Computed values

Within optB88-vdW//rev-vdW-DF2, the elementary step HCOOH* → HCO* + OH* on the Ru(0001) surface precovered by acetylacetonate (2.5 per nm²) (1.59 nm² cell, acac: acetylacetonate) (remark: the same calculation in rev-vdW-DF2 missed its lab check on clean surfaces' barriers; the clean surface's cell may differ in width) is found to have a TS energy shift, covered minus clean surface, gas-referenced of -0.07 eV.
Within r2SCAN+rVV10//rev-vdW-DF2, the reaction MoH2Cp2* → MoH2(cyclo[CCHCHCHCH])(Cp)* + H* on Mo(110) precovered with 10.3 CO per nm² (slab area 1.75 × 10⁻¹⁴ cm² per cell) (remark: the same calculation in rev-vdW-DF2 missed its lab check on clean surfaces' barriers; the barrier may be far too high, as the path may not begin at the reactant's lowest pose) is found to have a TS energy shift, covered minus clean surface, gas-referenced of 2.45 eV.
Within r2SCAN+rVV10//rev-vdW-DF2, the reaction Ir(C2H4)2(acac)* → Ir(CH3C(O)CC(CH3)O)(C2H4)2* + H* on Ir(111) precovered with 2.5 acac per nm² (1.61 nm² cell, acac: acetylacetonate) (remark: the same calculation in rev-vdW-DF2 missed its lab check on clean surfaces' barriers; the barrier may be far too high, as the path may not begin at the reactant's lowest pose; it binds differently on the clean surface) is found to have a TS energy shift, covered minus clean surface, gas-referenced of 1.99 eV.
Within rev-vdW-DF2, the reaction Rh(MeCp)(chd)* → Rh(MeCp)* + chd* on Rh(211) precovered with 7.9 NH per nm² (1.78 nm² cell, chd: 1,3-cyclohexadiene) (remark: this method missed its lab check on clean surfaces' barriers; DFT didn't follow the whole path; it binds differently on the clean surface; the clean surface's value is doubtful) is found to have a TS energy shift, covered minus clean surface, gas-referenced of 3.78 eV.